Fe11Si in Cmmm, orthorhombic (moments aligned ferromagnetically) was studied in r²SCAN, where its electronic density of states near the Fermi level (within about 0.4 eV) equals 0.587 states/eV per atom, its spin polarization around the Fermi energy equals -40.89 % and its maximum site-projected spin moment equals 2.800 Bohr magnetons.
Within TM, LaNiRhSn2 in P4/nmm is found to have an electronic density of states near the Fermi level (within about 0.2 eV) of 0.513 states/eV per atom.
In2HgO4 in Fd-3m, cubic was studied in r²SCAN, where its Hill-averaged Poisson ratio equals 0.368, its polycrystalline longitudinal elastic wave velocity vl equals 4.900 km/s, its polycrystalline transverse sound velocity equals 2.236 km/s and its Debye temperature (elastic) equals 308.6 K.
Within r2SCAN+rVV10, SnCoAg2S4 in I-4, tetragonal (+0.5% isotropic strain within the (001) plane) is found to have a maximum site-projected spin moment of 2.353 Bohr magnetons.
Cu2O in Fm-3m, cubic was studied in GGA-PBEsol (remark: doubtful: the cell is unstable against strain in DFT), where its C11 equals 182.8 GPa, its C12 equals 125.6 GPa and its C44 equals -22.95 GPa.
ordered In0.75Ga0.25Te0.25Se0.5S0.25 in P2/m, monoclinic ([100]–[010] shear strain: +2.25%) was studied in r2SCAN+D3(BJ), where its total energy per atom referenced to zero strain equals 1.125 meV/atom and its shear stress equals 0.554 GPa.
AuCoRh2Mg4 in R-3m, rhombohedral was studied in r²SCAN, where its electronic density of states near the Fermi level (within about 0.2 eV) equals 0.329 states/eV per atom, its spin polarization around the Fermi energy equals -20.24 % and its maximum site-projected spin moment equals 1.521 Bohr magnetons.
Within r²SCAN, CrNaTe2 in P-3m1, trigonal is found to have a Debye temperature (elastic) of 241.8 K.